Simulation summary

At the r2SCAN level, an YMn₂Si(11-20) slab (R3m) (5.8 Å thin film) (remark: doubtful) shows an electron work function of 3.9 eV.

According to PBEsol, Ba3Pd3Cu (C2/m) has a bulk elastic modulus of 37 GPa.

At the vdW-DF level, a CsAlH₂(100) slab (Cmcm) (5.9 Å thin film) shows a calculated minimum direct energy gap of 0.965 eV.

At the r²SCAN+rVV10 level, YNi₂Ge (P6₃/mmc) shows an average DOS within approximately ±0.2 eV of the Fermi level of 0.594 states/eV per atom.

At the GAM level, Ga₆PAs₂Sb₃ (Cm) shows a calculated E_LUMO − E_HOMO of 0.162 eV.

At the r2SCAN level, the (100) surface of Eu5Pd2 (C2/c) (8.2 Å film) (remark: doubtful: it includes the strain energy of another functional's geometry) shows a surface formation energy of 0.6 J/m².

According to rev-vdW-DF2, a sheet of Hf2SnS4Se2 (Cm) (2 layers) has a hole effective mass (harmonic mean over directions) of 0.354 m₀.

At the LDA level, a sodium zinc arsenate(100) slab (I-4) (12.8 Å thin film) shows an ionisation energy of 6.9 eV.

At the PBEsol level, Y substituting for Cr (12-fold site) in Cr (Pm-3n) (1 in 32) shows an average DOS within approximately ±0.4 eV of the Fermi level of 0.965 states/eV per atom.

According to SCAN, Hf₃B₂ (P4/mbm) has an average DOS within approximately ±0.4 eV of the Fermi level of 0.779 states/eV per atom.

At the LDA level, a (001)-oriented film of TaPd₂ (thickness ≈ 12 Å, Ag substituted for the outermost Pd) shows an average DOS within approximately ±0.2 eV of the Fermi level of 1.085 states/eV per atom.

At the HSE06 level, a CoPtNi₃Al₃(110) slab (P4mm) (10.0 Å thin film) shows an electron work function of 4.9 eV.

At the CAM-B3LYP level, Y₂ScN₃ (P-3m1) shows a calculated widest gap in the density of states around EF of 3.779 eV and a calculated E_LUMO − E_HOMO of 3.779 eV.

At the LDA level, Cl substituting for Br (site 2 of 2) in RbK2SbBr6 (R3) (1 in 18) (remark: doubtful: it includes the strain energy of another functional's geometry) shows an energy of substitution of -0.1 eV.

At the HISS level, a Cd atom occupying a Fe lattice site (CdFe) in tetragonal diiron boride (I4/mcm) (1-in-16 replacement) shows an average DOS within approximately ±0.4 eV of the Fermi level of 0.225 states/eV per atom, a spin polarisation of the electronic states near the Fermi level of -0.28 %, a total spin magnetic moment of the cell of 39.93 μB and a maximum site-projected spin moment of 3.059 μB.

According to PET-MAD-S 1.6 (machine-learned potential), Hf₃Zn₂ (P4/mmm) has an atomic volume of 19 Å³ per atom.